Calculated properties

Formula  System  Method  Remark  ¹⁷O quadrupole coupling C_Q (eQV_zz/h) [MHz]
low-density a-InGaZnO<sub>4</sub> (ρ = 5.53 g/cm³)  O atom (bonded to 3 In and 1 Zn at 2.09 to 2.16 Å), quenched structure 3, no defects  r2SCAN with semicore states  such values missed their lab check; a learned potential made the glass  -2.87
amorphous In-Ga-Zn-O (In:Ga:Zn = 1:3:6)  O atom (bonded to 1 In, 2 Ga and 1 Zn; 2.72 Å from the defect) at interstitial H (charge -1; as a hydroxyl; nearest metals Ga at 2.4 Å, Zn at 2.5 Å, Zn at 2.6 Å, Zn at 2.7 Å and Ga at 2.9 Å)  HSE06 on r2SCAN geometries  such values missed their lab check; a learned potential made the glass; metals trap two of the electrons, and in HSE06 such forms are almost never as stable as charge +1; includes a lasting rearrangement of the glass  -2.52